{"formula": "indium(II) telluride", "sg": "R3m", "xc": "r²SCAN with the gap of HSE06, with independent particles", "highest principal refractive index n_max (1550 nm)": 3.28}
{"formula": "wurtzite GaAs", "sg": "P63mc", "xc": "r²SCAN+rVV10 with the gap of HSE06, with independent particles", "highest principal refractive index n_max (1550 nm)": 3.28}
{"formula": "ZnAlBS4", "sg": "I-4", "xc": "r²SCAN+rVV10 with the gap of HSE06, with independent particles", "highest principal refractive index n_max (1550 nm)": 2.29}